When polar Pca2₁ HfO2 with cation-site fractions of 3.12% La and 3.12% Nb (zero stress, one Hf30LaNbO64 SQS supercell, best unconstrained minimum-energy path found for switching 32 f.u.) is calculated with r2SCAN+rVV10 (remark: not checked against measurements), the switching barrier is 58.4 meV per formula unit.
When MoCl5 adsorbed on a full inhibitor layer of aniline (bound by aniline + OH* → C6H6N* + H2O; 4.2 per nm²), less one molecule per cell, on amorphous HfO2 with 6.7 OH/nm² (surface cell area 1.19 nm²) is calculated with rev-vdW-DF2//r2SCAN+rVV10 (remark: not checked against measurements; includes a rearrangement of the surface; one patch of a glass that a learned potential made), the molecular adsorption energy (negative if bound) is -1.16 eV.